With r2SCAN, we obtain for AlW8 (I4/mmm, No. 139) an average DOS within approximately ±0.2 eV of the Fermi level of 0.518 states/eV per atom.

Calculations on InSe (C2/m) with TASK yield an average electron effective mass of 0.27 mₑ. When InSe (phase not stated) is measured, the electron mass is 0.143 m_e.